First-principles data

r²SCAN gives sulfur diffusion along the Σ=5 (001) twist boundary of face-centred cubic Ir (remark: this method missed its lab check; may depend on the cell's width) a minimum activation energy over directions, referenced to bulk diffusion of -0.51 eV and an activation enthalpy of s·δ·Dgb relative to volume diffusion, lowest-energy direction of -2.26 eV.
GGA-PBEsol predicts that Co diffusion along the Σ13 (431)[-111] symmetric tilt grain boundary in fcc Cu (remark: the same calculation in r2SCAN missed its lab check; may depend on the cell's width) has a minimum activation energy over directions, referenced to bulk diffusion of -0.85 eV and an activation enthalpy of s·δ·Dgb relative to volume diffusion, lowest-energy direction of -0.83 eV.
RPBE gives Re diffusion along the Σ7 (21-30)[0001] symmetric tilt grain boundary in hcp Ru (remark: the same calculation in r2SCAN missed its lab check; may depend on the cell's width) a minimum activation energy over directions, referenced to bulk diffusion of -2.67 eV and an activation enthalpy of s·δ·Dgb relative to volume diffusion, lowest-energy direction of -2.79 eV.